Calculated properties

r2SCAN on HSE06 geometries gives a defect pair of a nitrogen atom occupying an oxygen lattice site and a nitrogen atom occupying an oxygen lattice site in ordered Hf0.5Zr0.5O2 in Pc (polar orthorhombic phase, Hf and Zr in alternate (001) planes, charge +1, spin 1/2, on the O site with 1 Hf and 2 Zr at a mean 2.11 Å and the O site with 1 Hf and 2 Zr at a mean 2.11 Å, about C1 symmetry, nucleus: Zr with 6 O at 2.11 to 2.34 Å and 1 N at 2.19 Å, 3.03 Å from the atom with the most spin) (remark: the isotropic part lacks core polarization; in a test radical the isotropic part was over 25% off the all-electron value) an axial ⁹¹Zr hyperfine coupling b (A∥ = a + 2b) of -7.85 MHz.
PBEsol on HSE06 geometries gives a defect pair of a gallium atom occupying a zirconium lattice site and interstitial fluorine in monoclinic O2Zr in P2_1/c (charge -1, spin 1/2, about C1 symmetry, nucleus: Zr with 8 O at 2.05 to 2.36 Å, 2.22 Å from the atom with the most spin) (remark: this charge is never the stable one; the isotropic part lacks core polarization) an axial ⁹¹Zr hyperfine coupling b (A∥ = a + 2b) of 0.36 MHz.